* gaseous Zr(SiH3)4⁻, doublet, anion of: tetrakis(silyl)zirconium: ωB97X-D3(BJ) ZPVE 2.523 eV
* gaseous n-C3F7OCF=CF2⁺, doublet, cation of: perfluoro(propyl vinyl ether): ωB97X-D3(BJ) ZPVE 1.765 eV
* gaseous AlMe(NEtMe)⁺, singlet, cation of: (ethylmethylamido)(methyl)aluminium: ωB97X-D3(BJ) ZPVE 4.009 eV
* gaseous CBrI3⁺, doublet, rearranged, cation of: bromotriiodomethane: ωB97X-D3(BJ) ZPVE 0.178 eV, minimum harmonic frequency ω_min 86 cm-1, largest harmonic wavenumber 756 cm-1
* gaseous C5F12⁺, doublet, cation of: perfluoropentane: ωB97X-D3(BJ) ZPVE 1.753 eV
* gaseous BH2(NHMe), name: (methylamino)borane: ωB97X-D3(BJ) ZPVE 2.099 eV
* gaseous Al(O2CH)3⁺, doublet, rearranged, cation of: tris(formato)aluminium: ωB97X-D3(BJ) ZPVE 1.993 eV
* gaseous Ni(OAc)⁻, triplet, anion of: (acetato)nickel: ωB97X-D3(BJ) (remark: a ground state's spin is unsure) ZPVE 1.385 eV, minimum harmonic frequency ω_min 17 cm-1, largest harmonic wavenumber 3158 cm-1